r2SCAN on HSE06 geometries run on diamond cubic Si [Fd-3m], Zn on Si's site next to interstitial H, charge 0, spin 1/2, about C1 symmetry, nucleus: Si with 4 Si at 2.36 to 2.37 Å, 7.77 Å from the atom with the most spin (remark: probably depends on the cell's size) finished: net spin on the atom (in its Voronoi cell) = 0.024 electrons
r2SCAN on HSE06 geometries run on 4H-silicon carbide, Fe_Si defect, 4H polytype, charge -1, spin 5/2, on the hexagonal site of Si, about C3v symmetry, nucleus: C with 4 Si at 1.88 to 1.89 Å, 4.76 Å from the atom with the most spin, mean of 3 alike finished: net spin on the atom (in its Voronoi cell) = 0.017 electrons
DD-PBE0 on HSE06 geometries run on orthorhombic hafnia (HfO2) [Pca21, no. 29], V_Hf-V_O pair, charge -3, spin 1/2, on the O site with 3 Hf at a mean 2.10 Å, about C1 symmetry, nucleus: Hf with 6 O at 2.01 to 2.24 Å, 3.5 Å from the atom with the most spin (remark: the electron may be partly the host's own) finished: net spin on the atom (in its Voronoi cell) = 0.252 electrons